Computed values

| Formula | Symmetry | System | Functional | Remark | Result |
|---|---|---|---|---|---|
| β-ZrF4(100) with one added ZrF4 unit | - | reaction Zr* + 4 F* + NH3(g) → ZrF4(NH3)(g) at the added Zr atom (originally bonded to 6 F), 1.54 nm² cell | rev-vdW-DF2//r2SCAN+rVV10 | not checked against measurements | ΔE_overall per atom removed 0.40 eV |
| baddeleyite-type hafnium(IV) oxide | - | N-for-O substitution adjacent to a N-for-O substitution, charge +2, spin 1, on the O site with 3 Hf at a mean 2.08 Å and the O site with 3 Hf at a mean 2.08 Å, about C1 symmetry, nucleus: O with 3 Hf at 2.06 to 2.11 Å, 2.66 Å from the atom with the most spin, mean of 2 alike | hybrid DFT (HSE06) | - | isotropic hyperfine parameter a for ¹⁷O -4.28 MHz; ¹⁷O axial hyperfine parameter b with A∥ = a + 2b -2.15 MHz; e²qQ/h for ¹⁷O -0.90 MHz; electric field gradient asymmetry parameter 0.57; atomic spin population (Voronoi partitioning) 0.023 electrons; N_s↑ − N_s↓ in the atom's PAW sphere 0.001 electrons |
| graphene with an adsorbed Re_4 cluster | - | best structure from the search, no reaction with the substrate | rev-vdW-DF2 | the same calculation in r2SCAN+rVV10 missed its lab check | energy per atom to break the cluster up completely into isolated adatoms on the surface 3.74 eV; adatom detachment energy (one atom, final state an isolated adatom) 5.25 eV; E_form per atom (vs. bulk metal) 4.14 eV; per-atom atomization energy of the supported cluster, to free atoms and the bare surface 3.94 eV; splitting energy into 2-atom + 2-atom adsorbed clusters 4.17 eV |
| tetragonal (P42/nmc) HfO₂:Al,F with Al at a cation-site fraction of 12.5% and F at an anion-site fraction of 6.25% | - | relaxed lattice parameters and positions (zero stress), one Hf₂₈Al₄O₆₀F₄ SQS, no configurational averaging | DFT (r2SCAN) | not checked against measurements; the tetragonal cell is distorted, and is tetragonal only on average; the cell is held, and may deform if free | mean optical dielectric constant 4.41 |
| non-crystalline SiOCN with 11 atom % H (represented by Si₄₀O₄₀N₁₈C₁₀H₁₄) | - | one triplet O2 molecule, at one cell's bottleneck, in a ring of 9 Si, 2 C, 4 N and 3 O atoms, centred 1.97 Å from the nearest atom of the undisturbed glass, closest contact O to H 2.37 Å | r2SCAN+rVV10 | not checked against measurements; the glass is a bond-switching model; the search can miss sites where the gas takes an electron or reacts | permeation barrier (highest point on the lowest-barrier path through the glass, relative to the free gas) 0.72 eV; E_a for diffusion (highest transition state on the easiest route through the glass vs. the most stable site) 1.05 eV; ZPE correction to the permeation barrier 0.04 eV |
| gas-phase dissociation SiEtCl → SiEt + Cl | - | - | B2GP-PLYP-D3(BJ)//ωB97X-D3(BJ) | not checked against measurements | bond cleavage energy at 0 K 4.48 eV |
| amorphous In-Ga-Zn oxide (In:Ga:Zn = 4:1:1) | - | O atom (bonded to 4 In; 2.92 Å from the defect) at an O vacancy holding one H (charge -1; as H on metal; the missing O was bonded to 3 In and 1 Zn; nearest metals Ga at 1.7 Å, In at 1.7 Å, In at 2.5 Å, In at 2.9 Å and Zn at 3.2 Å) | HSE06 on r2SCAN geometries | such values missed their lab check; a learned potential made the glass; metals trap two of the electrons, and in HSE06 such forms are almost never as stable as charge +1 | ¹⁷O quadrupole coupling C_Q (eQV_zz/h) 1.95 MHz |
| excess Al atom dissolved in OSG (SiCOH) with 1 methyl : 3 Si | - | net charge +1, Fermi energy at midgap, cell average over ground-state sites | r2SCAN+rVV10 on r2SCAN geometries | not checked against measurements; the glass is a bond-switching model | E_sol (ref. bulk Al) 0.62 eV; solution energy relative to a free Al atom -3.12 eV |
| Mo–O bond-breaking step in the wet etching of MoO₃ (modeled by the MoO₂(OH)-OMoO₂OH cluster) by CH3COOH(aq) | - | 3 extra explicit H2O, [etchant] = 1 M, incoming ligand coordinates to the metal first | ωB97M-V/SMD//B3LYP-D4 | this method missed its lab check; includes the metal's uptake of water; the metal may hold too few waters; forms with a further bridge, which can be much lower, were left out | electronic energy of the third intermediate relative to the separated reactants (with the bond whole and a new group other than water on the metal) -53.3 kJ/mol; ΔE_el(separated reactants → TS4, Mo–O scission) -38.8 kJ mol⁻¹; electronic energy ΔE of the product complex referenced to the free reactants -15.0 kJ mol⁻¹ |
| the gas-phase dissociative ionization e⁻ + SiMe(NCO) → Si(NCO) + CH3⁺ + 2 e⁻ | - | - | PBE0-D3(BJ)//ωB97X-D3(BJ) | not checked against measurements | thermodynamic threshold (T = 0 K) 13.01 eV |
| removal of H₂O from gaseous TaCl₅(OH₂) to leave TaCl₅ | - | - | B2GP-PLYP-D3(BJ)//ωB97X-D3(BJ) | not checked against measurements | bond cleavage energy at 0 K 0.73 eV |
| NiSi₂ (nickel disilicide) | Fm3̄m, No. 225 | unsupported (111) film with a thickness of 1.55 nm, made, atomic layers: 15, termination: Si on Ni (both surfaces), as-cut outer layer spacing: 0.78 Å | RPBE on rescaled r2SCAN geometries | - | g(E_F), electronic density of states per atom at the Fermi level 0.314 states/(eV atom) |